DFT results

With HSE06 (relaxed in HSE06) + transition-state theory with r2SCAN prefactors, we obtain for a single H substituting for one O in amorphous In–Ga oxide of composition In:Ga = 1:1 (mean over sites) (remark: a learned potential made the glass; not checked against measurements; in r2SCAN it would probably ionise first at some sites; leaves out hops that are too fast for the theory, which lowers the mean) a common logarithm of the jump frequency in s⁻¹ for the lowest-barrier H migration step among metal cations, charge state +1, at 400 °C of 1.5. With LAK with a full core hole on r2SCAN geometries, we obtain for an O atom (neighbours Ga at 1.81 Å (which has 4 O), Ga at 1.88 Å (5 O), In at 2.10 Å (6 O); 3.44 Å from the defect) at an O vacancy (charge 0; the missing O was bonded to 3 In and 1 Ga; nearest metals In at 1.9 Å, In at 2.1 Å, In at 2.4 Å, Ga at 2.4 Å and Ga at 3.7 Å) in amorphous In-Ga-Zn oxide (In:Ga:Zn = 3:2:1) (1 eV broadening, energy scale calibrated to ZnO's measured peak) (remark: such values missed their lab check; a learned potential made the glass; it may ionize in a larger cell) a leading-edge position of the O K-edge XAS at σ_abs = 0.25 Mb of 532.38 eV, a normalized first moment of the O K-edge XAS spectrum over 528–548 eV of 539.15 eV, an O K-edge XANES peak energy (peak 1 of 4) of 534.0 eV, an energy position of oxygen K-edge XANES peak 2 of 4 of 537.3 eV, an O K-edge XAS peak energy E_peak (3rd of 4) of 540.6 eV and an E_peak (O K-edge XAS, peak 4 of 4) of 546.2 eV. Calculations on a La atom occupying a Hf lattice site in o-HfO2 [Pca21] (net spin 1 μB at charge 0 and 0 μB at charge -1) with HISS (remark: the same atoms are lower as another defect; such barriers missed their lab check, and real ones can be far lower) yield a classical barrier for hole capture at charge state -1 (configuration-coordinate diagram) of 0.00 eV and a Marcus barrier for hole capture in charge state -1 of 0.02 eV. With vdW-DF2, we obtain for Si2Cl6 on an otherwise clean Al(111) surface (coverage 0.91 per nm², reacted: split into Si2Cl5 (on Al) and Cl (on Al), 1 Si-Cl bond opened) (remark: the same calculation in r2SCAN+rVV10 missed its lab check; the product may have another structure in this method; other products may be lower) an adsorption energy of the reacted state relative to the gas-phase molecule (negative if exothermic) of -1.43 eV. Calculations on an O vacancy near the monoclinic-ZrO2(001)/amorphous-SiO2 interface (0.8 Å into the monoclinic ZrO2 from interface 2, at a site bonded to 2 Zr) with HSE06 (remark: one site in one model; one charge is only metastable; a lower electronic state wasn't relaxed; this method missed its lab check) yield a defect level (-1/-2) measured from the valence band edge of monoclinic ZrO2 of 5.58 eV, a thermodynamic transition level (-1/-2) below the monoclinic ZrO2 CBM of -0.37 eV, an ε(-1/-2) − E_VBM, a-SiO2 of 6.21 eV and a trap depth below the conduction band of amorphous SiO2, -1/-2 transition of 1.27 eV. With rev-vdW-DF2 with HSE06 band edges, we obtain for a Fe interstitial defect in polar orthorhombic O2Zr (with the pure elements as reservoirs) (remark: a lower state may be missing; not checked against measurements) a formation energy (E_F = E_g/2) of 2.92 eV and an equilibrium charge state for a mid-gap Fermi level of 2 e. Calculations on a Si-on-C antisite defect adjacent to a Ti atom occupying a Si lattice site in 4H-CSi (4H polytype, charge 0, on the C site with 4 Si at 1.89 Å and the Si site with 4 C at 1.88 to 1.89 Å) with r2SCAN (remark: such values missed their lab check; the frozen core may make Si's shifts 10 to 20% too large) yield a Si 2p initial-state CLS (binding-energy scale, perfect-crystal reference) of one atom at a distance of 1.2 Å from the defect centre of -2.85 eV, an initial-state Si 2p core-level binding-energy shift relative to the perfect crystal, averaged over 3 atoms 2.9 Å from the defect center of -0.60 eV and an initial-state Si 2p core-level binding-energy shift relative to the perfect crystal, averaged over 3 atoms 3.6 Å from the defect center of 0.14 eV. Calculations on F diffusion along the coherent interface of W(001) with TiN(001) (matched at 1:1 surface cells, rotated by 0°, TiN strained by 5.9% and 5.9%) with PBEsol (remark: the same calculation in r2SCAN missed its lab check; an idealized interface; metastable, as the host can rebuild around the defect) yield a Q along [010] (formation + migration) of 0.65 eV, a Q along [-100] (formation + migration) of 0.65 eV, a minimum activation energy over directions, referenced to bulk diffusion of -0.40 eV and an effective boundary activation energy with segregation, Q_gb + E_seg, minus the bulk activation energy (lowest-Q direction) of -2.33 eV. Calculations on (Zn, Hf) co-doped layered hexagonal AlN with 16.7% Zn and 16.7% Hf on the cation sites, layers held flat (clamped to the wurtzite phase's (0001) plane at -2% biaxial strain, one quasi-random Al32Zn8Hf8N48 cell) with HSE06 on r2SCAN+rVV10 geometries (remark: not checked against measurements) yield an anion-aligned VBM shift from the wurtzite film of 0.43 eV and a bottom of the conduction band relative to that in the wurtzite film after aligning at the anion sites of -0.12 eV. With HSE06, we obtain for a Cr atom occupying a Ti lattice site in anatase O2Ti (charge +1, spin 1/2, about Cs symmetry, nucleus: Cr with 6 O at 1.63 to 2.07 Å, part of the defect and with the most spin) (remark: transition-metal guests' couplings missed their lab check; the orbital term is left out, and may be large) an isotropic ⁵³Cr hyperfine coupling constant of 30.8 MHz and a ⁵³Cr dipolar hyperfine coupling A_dip (A∥ = A_iso + 2A_dip) of 27.3 MHz. With r2SCAN+rVV10, we obtain for α-quartz SiO2(10-10) with 7.6 vicinal silanols per nm², after adsorbing 1.5 HCl per nm² (1.31 nm² cell) a mean atoms-in-molecules (AIM) charge by Bader partitioning for added Cl with H coordination number 1 of -0.46 e and an average Cl-H distance for added Cl with 1 bonded H neighbors of 1.341 Å. With rev-vdW-DF2, we obtain for the reaction Ru(cymene)(chd)* → Ru(cyclo[C(C(CH3)2)CHCHC(CH3)CHCH])(chd)* + H* on Ru(0001) precovered with 7.5 O per nm² (1.59 nm² cell, chd: 1,3-cyclohexadiene, cymene: p-cymene) (remark: this method missed its lab check on clean surfaces' barriers; includes a transfer of charge that depends on the cell, and is probably overstated) a barrier height from the adsorbed reactant to the transition state of 0.68 eV. Calculations on the homogeneous gas reaction in which HfI4 and GeH4 swap ligands to yield HfHI3 and GeH3I with transition-state theory with Eckart tunneling on ωB97M-V//ωB97X-D3(BJ) (remark: not checked against measurements) yield a log10(k_∞/k_coll) at 100 °C of -21.5, a log10(k_∞/k_coll) at 200 °C of -17.8, a log10(k_∞/k_coll) at 300 °C of -15.4 and a log10(k_∞/k_coll) at 400 °C of -13.6. Calculations on an O atom (bonded to 4 In at 2.05 to 2.32 Å) in amorphous indium-zinc oxide (5:1 In:Zn) (defect-free, quenched sample 4) with HSE06 on r2SCAN geometries (remark: such values missed their lab check; a learned potential made the glass) yield a ¹⁷O quadrupole coupling constant (C_Q) of -2.97 MHz. With RPBE ΔSCF on r2SCAN+rVV10 geometries, we obtain for an O atom (bonded to H and C, and to Ta of the surface) of intact adsorbed EtCOOH on bare, distorted (100) surface of cubic TaN (coverage 0.65 per nm²) (remark: its lab check passed, but had no case like this; the thin slab distorts; the surface is metastable, as it has a lower form; the slab is probably too thin, so it may be 0.4 eV off; at best metastable, as a reacted form is lower) an E_B(O 1s) (E_F = 0, calibrated to one experimental line) of 533.61 eV. With PBE0-D3(BJ) on r2SCAN+rVV10 geometries, we obtain for the reaction P=O + H2 → P(H)-OH of one molecule with one P=O bond in phosphosilicate glass with one P to eight Si (modelled as Si32P4O74) (mean over 3 typical bonds) (remark: barely checked against measurements; the glass is a bond-switching model; probably about 0.2 eV too low, to judge by coupled cluster on molecules) an energy of the transition state with respect to the separated reactants (free molecule and glass) of 2.16 eV and an activation energy E_a from the lowest-energy pre-reaction state at the bond of 2.30 eV. With r2SCAN molecular dynamics, we obtain for one impact of a neutral 50 eV Ar atom on Si(100)-(2×1), with one F on each dimer atom (incident at 55° from the normal, on a line that passes 1.84 Å from F 1.5 Å above the top and 1.23 Å from F 1.5 Å above the top, slab at 0 K) (remark: one trajectory, not a mean) a kinetic energy of the retained atoms at the end of the 535 fs run of 9.57 eV, a rise in the system's potential energy when the run ends at 535 fs of 18.26 eV and a cumulative energy removed by heat-bath damping at the end of the run (t = 535 fs) of 17.77 eV. Calculations on MoI4 adsorbed on the Mo(110) surface precovered with 10.7 × 10^14 H atoms/cm² (1.12 nm² cell) with rev-vdW-DF2 (remark: it may split as it lands) yield a shortest molybdenum-molybdenum bond from adsorbate to surface of 2.61 Å, a minimum adsorbate–surface I–Mo distance of 2.86 Å and a maximum Mo–I bond distance in the adsorbate of 2.88 Å. With r2SCAN with HSE06 band edges + a hydrogenic model with r2SCAN's band mass, we obtain for a B atom occupying an O lattice site in ordered Mg0.5Zn0.5O [Pmc21] (an ordered alloy, on the 2a site with 2 Mg + 2 Zn neighbours at a mean 1.98 Å) (remark: the host's gap may be too narrow) a charge-state transition level (0/+) referenced to the VBM of 3.78 eV and a charge-state transition level (0/+) under the CBM of 0.08 eV. With r2SCAN+rVV10, we obtain for the reaction Si2H6(g) → SiH3* + SiH3* (dissociative adsorption; SiH3 goes to the In atom and SiH3 to the As atom) at a threefold atom at the trench's edge and the dimer atom that it bears (bare In and bare As) on clean InAs(001) beta2(2x4) (2.96 nm² cell) (remark: the path's product lies well above the lowest) a r(Si-In), bond formed, in the product geometry of 2.76 Å and a r(Si-As), bond formed, in the product geometry of 2.34 Å. Calculations on a Ga atom (bonded to 5 O; 3.02 Å from the defect) at an O vacancy holding one H (charge -1; as H on metal; the missing O was bonded to 3 In and 1 Zn; nearest metals In at 2.1 Å, Zn at 2.3 Å, In at 2.4 Å, In at 2.4 Å and In at 3.1 Å) in amorphous mixed oxide of indium, gallium and zinc in the atomic proportions 1:3:6 with HSE06 on r2SCAN geometries (remark: such values missed their lab check; a learned potential made the glass; it may ionize in a larger cell; metals trap two of the electrons, and in HSE06 such forms are almost never as stable as charge +1) yield a ⁷¹Ga C_Q of 18.7 MHz. Calculations on the reaction Rh(cod)(Cp)* → Rh(cod)* + (Cp)* on Rh(111) precovered with 1.3 (Cp) per nm² (1.57 nm² cell, cod: 1,5-cyclooctadiene) with harmonic transition-state theory on r2SCAN+rVV10//rev-vdW-DF2 (remark: the same calculation in rev-vdW-DF2 missed its lab check on clean surfaces' barriers; the path may rise further; any barrier to entering the layer is left out; only an estimate, as no saddle converged; the slab's lower magnetic state isn't used; may be too fast, as any rise to the separated fragments isn't counted) yield a log10 of the unblocked reaction probability per gas-surface encounter at 300 °C (no blocking by the layer) of 0.0. Calculations on Al(CH3CH(CH2)CH3)3 adsorbed on Al-terminated θ-CuAl2(001) precovered with 1.6 hfac per nm² (1.83 nm² cell, hfac: hexafluoroacetylacetonate) with rev-vdW-DF2 (remark: the surface itself rearranges; it may split as it lands) yield a maximum Al–C bond distance in the adsorbate of 2.01 Å, a maximum C–C bond distance in the adsorbate of 1.54 Å and an internal C-H bond length of the adsorbate of 1.14 Å. Calculations on Be on Ga's site next to a vacancy of Ga in zinc-blende GaAs [F-43m] (net spin 3 μB at charge -1 and 2 μB at charge -2, in a metastable form at charge -1) with HISS (remark: the spin is unsure; the pair isn't bound at some charges; such values missed their lab check) yield a vertical transition energy for radiative electron capture, initial charge state -1 of 0.91 eV, a vertical photoionization energy for electron emission from charge state -2 of 1.39 eV, a classical (Franck-Condon) emission energy for radiative hole capture at charge -2 of 0.33 eV and a vertical excitation energy from the VBM to the defect level, initial charge state -1 of 0.81 eV. With RPBE at r2SCAN's lattice, we obtain for a N atom occupying an O lattice site adjacent to a vacancy on the O sublattice in hexagonal La2O3 (charge 0, at a 4-fold site of O and a 6-fold site of O, Cs symmetry, local vibrational mode: the only one) (remark: its lab check passed, but had no case like this; may lie within the host's longitudinal optical band) a harmonic vibrational wavenumber of 554 cm⁻¹. With r2SCAN ΔSCF, we obtain for an O atom (of a hydroxyl; neighbours Ga at 1.84 Å (which has 4 O), Ga at 1.95 Å (5 O); H at 0.977 Å; 0.98 Å from the defect) at interstitial H (charge +1; as a hydroxyl; nearest metals Ga at 2.4 Å, Ga at 2.4 Å, Ga at 2.8 Å, Zn at 2.9 Å and Ga at 3.0 Å) in amorphous gallium-zinc oxide (5:1 Ga:Zn) (remark: a learned potential made the glass; without the cell's charged background, about 0.2 eV higher per unit of positive charge) an E_B(O 1s) − ⟨E_B(O 1s, defect-free film)⟩ of 1.91 eV. Calculations on interstitial Co in zinc-blende SiGe [F-43m] (an ordered alloy, charge +1, spin 1, about Td symmetry, nucleus: Co with 4 Si at 2.45 to 2.46 Å and 6 Ge at 2.80 to 2.81 Å, part of the defect and with the most spin) with HSE06 yield a spin-up minus spin-down electron count in the atom's Voronoi cell of 1.849 electrons, a s-projected spin magnetization within the atom's PAW sphere of 0.010 electrons, an atomic p spin population ρ_p (PAW sphere) of 0.010 electrons and an atomic d spin population ρ_d (PAW sphere) of 1.830 electrons. Calculations on C on B's site in h-BN [P63/mmc] (net spin 1 μB at charge 0 and 0 μB at charge -1) with HSE06 yield a generalized coordinate change ΔQ, charge states 0/-1 of 1.74 amu^½ Å and a maximum displacement of any atom between the q = 0 and q = -1 geometries of 0.36 Å. Calculations on a S interstitial defect in Si2Ti [Fddd] (another low site, S takes a site of Si and pushes that atom out, S next to 5 Ti and 6 Si, host Si displaced off the lattice sites, 0.04 Å from the nearest ideal Si site) with r2SCAN (remark: rough, from a coarse k-mesh) yield a relaxation volume of 17.0 Å3. Calculations on Zn- and Mo-codoped o-ZrO2 (Pca2₁), Zn at 3.12% and Mo at 3.12% of the cation sublattice (stress-free, one quasi-random Zr30ZnMoO64 cell, uniform polarization reversal with the polar and spacer layers swapping roles) with r2SCAN+rVV10 (remark: not checked against measurements; the band's highest image may be no saddle; another path to the same state is lower) yield an energy barrier to polarisation reversal, ΔE_b of 89.4 meV per formula unit. Calculations on the reaction MoH2Cp2* → MoHCp2* + H* on Si-terminated Mo5Si3(110) with optB88-vdW//rev-vdW-DF2 (remark: this method puts whole depositions too far uphill) yield a reaction energy relative to isolated adsorbed species, without coadsorbate interactions of -0.70 eV. Calculations on gaseous Ta(PH2)(CO)4 with ωB97X-D3(BJ) yield a permanent electric dipole moment (μ) of 1.21 D.